Simulation summary

| Compound | Space group | Theory | Remark | ΔEf [eV per atom] |
|---|---|---|---|---|
| CuNi2W | P4/mmm, no. 123 | r2SCAN-L | doubtful: it includes the strain energy of another functional's geometry | 0.03 |
| Li3PSe4 | P-43m, no. 215 | SevenNet-0 (machine-learned potential) | - | -0.79 |
| VTiTa2Si4 | Pmm2, no. 25 | HSE06 | - | -0.38 |
| CrC | Cmcm, no. 63 | SCAN+rVV10 | - | 0.46 |
| PdNbGe | P63/mmc, no. 194 | r2SCAN | - | -0.38 |
| TiW3 | P4/mmm | PET-MAD-S 1.6 (machine-learned potential) | - | -0.09 |
| TiMoSi | Ima2 | PET-MAD-S 1.6 (machine-learned potential) | - | -0.60 |
| Li2SrSiS4 | I-42m | r2SCAN | - | -1.60 |
| ordered In0.2Al0.8As0.8Sb0.2 | R3m, no. 160 | LAK | doubtful: it includes the strain energy of another functional's geometry | -0.45 |
| Ga3Y | Pm-3m, no. 221 | PBEsol | - | -0.58 |
| Mg4LaY | F-43m | HSE06 | - | -0.14 |
| Al2B3P4As | R3m, no. 160 | LDA | doubtful: it includes the strain energy of another functional's geometry | -0.20 |
| In6Te5S | Cm, no. 8 | PBEsol+D3(BJ) | - | -0.28 |
| Zn2AgSc | Fm-3m, no. 225 | SevenNet-l3i5 (machine-learned potential) | - | -0.30 |
| Sn2ZnCuBa2 | P-6m2, no. 187 | optB88-vdW | - | -0.49 |
| GaIr2Ti | I4/mmm, no. 139 | r2SCAN | - | -0.87 |
| HfZrO4 | I-4m2 | LDA | doubtful: it includes the strain energy of another functional's geometry | -3.81 |
| In3SbAs2 | I-4m2, no. 119 | MS0 | - | -0.20 |
| Ca6Pd2SbAu3 | Immm, no. 71 | HSE06 | - | -0.79 |
| Y2Hf3TiIr4 | C222 | r2SCAN | - | -0.89 |
| WTiNaKN4 | I-4, no. 82 | PBEsol | - | -0.83 |
| Zn5CaS4Te2 | P3m1, no. 156 | PBEsol | - | -0.72 |
| ZnLiPO4 | I-4, no. 82 | MACE-MPA-0 (machine-learned potential) | - | -2.29 |
| TaYN2 | P63/mmc, no. 194 | LDA | - | -1.88 |
| HgPb4S2Se3 | R3m, no. 160 | r2SCAN | - | -0.42 |
| Cd5Mg2Se7 | R3m, no. 160 | MACE-MPA-0+D3(BJ) (machine-learned potential) | - | -0.77 |
| WMoO3 | R3c, no. 161 | MS2 | doubtful: it includes the strain energy of another functional's geometry | -1.71 |
| PdTiGe | P63/mmc, no. 194 | r2SCAN+D3(BJ)+SOC | - | -0.65 |
| Pt4Ti3 | I4/mmm, no. 139 | r2SCAN-L | - | -0.83 |
| Fr2PBr5 | I4mm | HSE06 | - | -1.17 |
| SnTiS3Se | Cm, no. 8 | rVV10 | - | -0.84 |
| ScAcK2Se4 | P2/m, no. 10 | PBEsol | - | -1.65 |